DFT results

LDA (VWN) run on tetragonal Ir2Ti2Ba [I4/mmm] finished: DOS near EF (about ±0.2 eV) = 1.031 states/eV per atom
rVV10 run on trigonal Pt2TaSSe5 [P3m1], (0001) in-plane biaxial strain of +1.6%, no out-of-plane cell relaxation finished: DOS near EF (about ±0.2 eV) = 0.315 states/eV per atom, elastic strain energy = 6.337 meV per atom, mean in-plane normal stress in the tension-positive convention = 2.710 GPa
r2SCAN run on α-ThSi2-type lanthanum disilicide [I41/amd] finished: DOS near EF (about ±0.2 eV) = 0.423 states/eV per atom, direction-averaged Drude plasma frequency = 4.971 eV, bare in-plane plasma frequency ωp,ab = 5.089 eV, Drude plasma energy ħω_p along the c axis = 4.726 eV, (ρλ)_avg over directions = 14.63 10⁻¹⁶ Ω m², basal-plane ρλ = 13.97 10⁻¹⁶ Ω m²
N12 run on rhombohedral Ga5PBi3Sb [R3m] finished: DOS near EF (about ±0.2 eV) = 0.124 states/eV per atom
SCAN+rVV10 run on HfFe4Au [F-43m] finished: DOS near EF (about ±0.2 eV) = 0.449 states/eV per atom, spin polarization near the Fermi level = -16.80 %, largest local magnetic moment (spin contribution) = 2.507 μB
r2SCAN run on hexagonal niobium(II) sulfide (NbS) [P-6m2], (10-10) in-plane biaxial strain of +2%, no out-of-plane cell relaxation finished: DOS near EF (about ±0.2 eV) = 0.648 states/eV per atom, average Fermi velocity = 5.497 10⁵ m/s, elastic strain energy = 17.13 meV per atom, mean in-plane normal stress in the tension-positive convention = 8.358 GPa
PBEsol run on tetragonal GaGe [P4/nmm] finished: DOS near EF (about ±0.2 eV) = 0.447 states/eV per atom, direction-averaged Drude plasma frequency = 12.05 eV, bare in-plane plasma frequency ωp,ab = 11.93 eV, Drude plasma energy ħω_p along the c axis = 12.29 eV, (ρλ)_avg over directions = 5.326 10⁻¹⁶ Ω m², basal-plane ρλ = 5.337 10⁻¹⁶ Ω m²
LDA run on hexagonal GaTi4C2As [P-6m2] finished: DOS near EF (about ±0.2 eV) = 0.579 states/eV per atom
GAM run on NiZnAs [P4/nmm] finished: DOS near EF (about ±0.2 eV) = 0.454 states/eV per atom
HISS run on A15 InNb3 (remark: doubtful: differences from other cells or methods may come from unequal k-meshes, smearings or other settings) finished: DOS near EF (about ±0.2 eV) = 1.191 states/eV per atom
r2SCAN run on trigonal Ge2PtS2Te [P3m1] finished: DOS near EF (about ±0.2 eV) = 0.578 states/eV per atom
mBEEF run on tetragonal ZnCoMn2 [P4mm], (100)-plane biaxial strain: -0.75% finished: DOS near EF (about ±0.2 eV) = 0.807 states/eV per atom, average Fermi velocity = 2.534 10⁵ m/s, spin polarization near the Fermi level = -54.51 %, largest local magnetic moment (spin contribution) = 3.927 μB